At the transition-state theory on HSE06-D3(BJ)//r2SCAN+rVV10 level, the reaction N-ZrCl(NH2)2* + NH3 → N-Zr(NH2)3* + HCl (co-reactant's ligand exchange; following N-H* + ZrCl4 → N-ZrCl3* + HCl and then N-ZrCl3* + NH3 → N-ZrCl2(NH2)* + HCl and then N-ZrCl2(NH2)* + NH3 → N-ZrCl(NH2)2* + HCl; the grafted Zr is bonded to one N and three NH2 of the surface) on β-phase Si$_{3}$N$_{4}$(0001) at coverages of 6.0 NH$_{2}$ nm⁻² and 6.0 NH nm⁻² (calculated in a cell of 1.50 square nanometers) (remark: r2SCAN+rVV10 missed its lab check on barriers; the products lie above the transition state) shows a decadic logarithm of the rate of passage over the barrier (s⁻¹ per empty site) starting from gas at 1 Torr and 100 °C of -3.2, a decadic logarithm of the rate of passage over the barrier (s⁻¹ per empty site) starting from gas at 1 Torr and 200 °C of -2.0, a decadic logarithm of the rate of passage over the barrier (s⁻¹ per empty site) starting from gas at 1 Torr and 300 °C of -1.2, a decadic logarithm of the rate of passage over the barrier (s⁻¹ per empty site) starting from gas at 1 Torr and 400 °C of -0.6, a log10(k/s⁻¹) from the adsorbed state at 100 °C of 0.4 and a log10(k/s⁻¹) from the adsorbed state at 200 °C of 2.8.

According to transition-state theory on r2SCAN+rVV10, the etch step (*Si)SiCl3 + Cl(g) → *Si• + SiCl4(g) (Cl• breaking the last Si-Si back bond; once the site has reacted with 2 HCl) on Si(100)-(2×1), with one H on each dimer atom (1.18 nm² cell) (remark: this method missed its lab check on barriers; a barrierless path may exist; semilocal DFT tends to lower or remove radicals' barriers; the path was followed in a higher electronic state; without the halogen atom's spin-orbit coupling) has a log10 of the rate in s⁻¹ at which a free site reacts over the barrier with the gas at 1 Torr, 250 °C of 4.8 and a log10 of the rate in s⁻¹ at which a free site reacts over the barrier with the gas at 1 Torr, 600 °C of 4.7.

According to transition-state theory on HSE06-D3(BJ)//r2SCAN+rVV10, the reaction O-ZnCl* + H2O → O-Zn(OH)* + HCl (co-reactant's ligand exchange; following O-H* + ZnCl2 → O-ZnCl* + HCl; the grafted Zn is bonded to one O and one OH of the surface) on α-cristobalite SiO$_{2}$(101) at a hydroxyl coverage of 4.9 nm⁻² (one OH per silanol Si) (calculated in a cell of 1.63 square nanometers) (remark: r2SCAN+rVV10 missed its lab check on barriers; the products lie above the transition state) has a decadic logarithm of the rate of passage over the barrier (s⁻¹ per empty site) starting from gas at 1 Torr and 200 °C of -2.9, a decadic logarithm of the rate of passage over the barrier (s⁻¹ per empty site) starting from gas at 1 Torr and 300 °C of -2.1, a decadic logarithm of the rate of passage over the barrier (s⁻¹ per empty site) starting from gas at 1 Torr and 400 °C of -1.5, a log10(k/s⁻¹) from the adsorbed state at 100 °C of -5.9, a log10(k/s⁻¹) from the adsorbed state at 200 °C of -2.1 and a log10(k/s⁻¹) from the adsorbed state at 300 °C of 0.3.

According to transition-state theory on rev-vdW-DF2//r2SCAN+rVV10, the etch step Br2(g) → Br (on a further Ge) + Br (on a further Ge), with the surface's Ge-Ge and Ge-Ge parted, and Ge-H formed (the first reaction of Br2 near the Ge-Ge back bond of (*Ge)GeBr3) on H-covered Ge(111) with one adatom bound to each topmost Ge (computational cell spanning 1.25 nm² in the surface plane) (remark: r2SCAN+rVV10 missed its lab check on barriers; a lower path may exist; another bond may react more easily) has a log base 10 of the number of barrier crossings per second per open site from the gas at 25 °C and 1 Torr of -1.0, a log base 10 of the number of barrier crossings per second per open site from the gas at 250 °C and 1 Torr of 0.2, a log base 10 of the number of barrier crossings per second per open site from the gas at 600 °C and 1 Torr of 0.9, a log10(k/s⁻¹) for barrier crossing from the adsorbed state at 25 °C of 2.0, a log10(k/s⁻¹) for barrier crossing from the adsorbed state at 250 °C of 6.3 and a log10(k/s⁻¹) for barrier crossing from the adsorbed state at 600 °C of 8.6.